Simulation summary

- Hf2TaNbGe2 (100) surface in Immm, 3.8-Å-thick slab: HSE03 electronic density of states near the Fermi level (within about 0.2 eV) 1.215 states/eV per atom
- GaAl3Sb4 in P3m1, neutral Sb-on-Ga antisite, 32-atom cell, from the pure elements: PET-OMat-S (machine-learned potential) E_f 1.47 eV
- MnFe5Al6 (010) surface in Cmmm, 6.1-Å-thick slab: DFT-HSE06 (remark: doubtful) electron work function 4.62 eV
- BaIr4Si4 (001) surface in I4/m, 4.1-Å-thick slab: DFT-r2SCAN (remark: doubtful) electronic density of states near the Fermi level (within about 0.2 eV) 0.597 states/eV per atom
- MgLa3Al2 in P4/mmm: DFT-r2SCAN unit-cell parameter a 3.798 angstrom, length of lattice vector c 12.06 angstrom, ρ_calc 4.726 g/cc, mean NN distance 3.308 angstrom, closest atom–atom distance 3.260 angstrom
- CuAgCdGeS2Se2 in C2: PET-OMat-S (machine-learned potential) alloy formation enthalpy from the Fmm2 parent compounds Cu2CdGeS2Se2 and Ag2CdGeS2Se2 1.364 meV atom⁻¹
- tricobalt tellurate in R3, substitutional Sr on the Co site (site 3 of 3), 1-in-12 replacement: DFT-PBEsol (remark: not the ground state) electronic density of states near the Fermi level (within about 0.4 eV) 0.760 states/eV per atom
- TiPt2Zn2 (110) surface in C2/m, 9.8-Å-thick slab: HSEsol (remark: doubtful: it includes the strain energy of another functional's geometry) specific surface energy 2.35 J/m²
- cubic lutetium pyrogermanate, substitutional Al on the Ge site, 1-in-8 replacement: DFT-r2SCAN unit-cell parameter a 9.810 angstrom, average nearest-neighbor distance at the 6-coordinate dopant site 1.908 angstrom, relative change in mean atomic volume -0.142 %
- SnZrBr6 in R-3: DFT-HSE06 calculated direct band gap 2.735 eV
- MnP-type platinum silicide, substitutional Nb on the Si site, 1-in-16 replacement: SCAN (remark: doubtful: it includes the strain energy of another functional's geometry) substitution energy E_sub 1.17 eV
- RbLiZnO2 (100) surface in I-4m2, 5.2-Å-thick slab: DFT-HSE06 specific surface energy 0.82 J/m²
- AgCu2PS4 in Pmn2_1, substitutional C on the S site (site 1 of 3), 1-in-16 replacement: r2SCAN0 (remark: doubtful) calculated max. energy gap near EF 1.812 eV
- Zr3SiO (100) surface in Cmcm, 7.0-Å-thick slab: DFT-PBEsol specific surface energy 2.14 J/m²
- Y3RhGe3 in P-1: DFT-r2SCAN electronic density of states near the Fermi level (within about 0.4 eV) 0.511 states/eV per atom
- Zn2Si2PSb3 in C2: DFT-HSE06 orientationally averaged effective hole mass (harmonic average) 0.172 m0